{"compound": "MgCdZn2Se4", "space_group": "I-42m", "system": "hole carriers", "method": "r2SCAN+SOC", "Seebeck coefficient at 600 K (doping 1e+18 per cm³) [μV/K]": 635, "Seebeck coefficient at 600 K (doping 1e+19 per cm³) [μV/K]": 438, "Seebeck coefficient at 600 K (doping 1e+20 per cm³) [μV/K]": 249, "Seebeck coefficient at 600 K (doping 1e+21 per cm³) [μV/K]": 104}
{"compound": "Y3Pd2Si3", "space_group": "Cmcm", "method": "DFT (r2SCAN)", "highest phonon frequency [cm-1]": 354, "mean phonon frequency [cm-1]": 180, "Debye temperature of the mean phonon frequency [K]": 345, "widest phonon gap [cm-1]": 32, "zero point energy [meV/atom]": 33.4, "isochoric specific heat at 298 K [J/(g K)]": 0.329}
{"compound": "LaCuS2", "space_group": "P2_1/c", "system": "conduction electrons", "method": "HSE06+SOC", "Seebeck coefficient at 900 K (doping 1e+18 per cm³) [μV/K]": -643, "Seebeck coefficient at 900 K (doping 1e+19 per cm³) [μV/K]": -446, "Seebeck coefficient at 900 K (doping 1e+20 per cm³) [μV/K]": -262, "Seebeck coefficient at 900 K (doping 1e+21 per cm³) [μV/K]": -124}
{"compound": "Hf(AsO4)F", "space_group": "C2/m", "method": "DFT (r2SCAN)", "band gap's slope at 300 K (by thermal expansion) [meV/K]": -0.08, "band gap's zero point shift (by thermal expansion) [meV]": -41, "band gap's shift at 300 K (by thermal expansion) [meV]": -50}
{"compound": "Sr2Zn3O5", "space_group": "Immm", "method": "r2SCAN+SOC", "remark": "The undoped crystal's own electrons and holes change the coefficient by 10 μV/K or more up to 10¹⁸ per cm³ at 900 K, and the second set's often at heavier doping and lower temperature too. Those values hang on the gap, and on giving electrons and holes the same relaxation time. r2SCAN usually makes a gap too narrow. HSE06 gives these bands a gap of 2.01 eV", "undoped carriers of each sign (600 K) [per cm³]": 5.6e+15, "undoped carriers of each sign (900 K) [per cm³]": 2.3e+17}
{"compound": "anti-NiAs-type rhodium monoboride", "system": "conduction electrons", "method": "r2SCAN+SOC", "remark": "The undoped crystal's own electrons and holes change the coefficient by 10 μV/K or more up to 10²¹ per cm³ at 300 K, up to 10²¹ at 600 K and up to 10²¹ at 900 K, and the second set's often at heavier doping and lower temperature too. Those values hang on the overlap, and on giving electrons and holes the same relaxation time. r2SCAN can close a real gap. HSE06 gives these bands no gap", "Seebeck coefficient at 900 K (doping 1e+18 per cm³) [μV/K]": 0, "Seebeck coefficient at 900 K (doping 1e+19 per cm³) [μV/K]": 0, "Seebeck coefficient at 900 K (doping 1e+20 per cm³) [μV/K]": 0, "Seebeck coefficient at 900 K (doping 1e+21 per cm³) [μV/K]": 0}
{"compound": "Th2Tl", "space_group": "I4/mcm", "method": "DFT (r2SCAN)", "phonon energy below which half of the resistivity at 77 K lies [meV]": 6.8}
{"compound": "rhombohedral perovskite potassium niobate", "system": "hole carriers", "method": "HSE06+SOC", "highest power factor over relaxation time (300 K) [×10¹⁰ W/(m K² s)]": 39, "highest power factor over relaxation time (600 K) [×10¹⁰ W/(m K² s)]": 71, "highest power factor over relaxation time (900 K) [×10¹⁰ W/(m K² s)]": 94}
{"compound": "Cs3Y2Br9", "space_group": "R-3c", "method": "r2SCAN+rVV10", "rms displacement along one axis at 0 K (Cs) [Å]": 0.055, "rms displacement along one axis at 0 K (Y) [Å]": 0.044, "rms displacement along one axis at 0 K (Br) [Å]": 0.057}
{"compound": "Li4Ba3As4", "space_group": "Immm", "method": "DFT (r2SCAN)", "rms displacement at 298 K (As, a) [Å]": 0.097, "rms displacement at 298 K (As, b) [Å]": 0.101, "rms displacement at 298 K (As, c) [Å]": 0.103}
{"compound": "Be2SiO4 (beryllium silicate)", "space_group": "R-3", "system": "conduction electrons", "method": "r2SCAN+SOC", "highest power factor over relaxation time (300 K) [×10¹⁰ W/(m K² s)]": 3.0, "highest power factor over relaxation time (600 K) [×10¹⁰ W/(m K² s)]": 8.2, "highest power factor over relaxation time (900 K) [×10¹⁰ W/(m K² s)]": 15}
{"compound": "alpha-silver orthovanadate", "system": "conduction electrons", "method": "HSE06+SOC", "Seebeck coefficient at 600 K (doping 1e+18 per cm³) [μV/K]": -661, "Seebeck coefficient at 600 K (doping 1e+19 per cm³) [μV/K]": -462, "Seebeck coefficient at 600 K (doping 1e+20 per cm³) [μV/K]": -265, "Seebeck coefficient at 600 K (doping 1e+21 per cm³) [μV/K]": -82}